Calculated properties

Calculations on orthorhombic Pd2PtHgIn2 (space group Pmc2_1) with r2SCAN, from the optical spectrum yield a plasma frequency of the conduction electrons of 6.30 eV.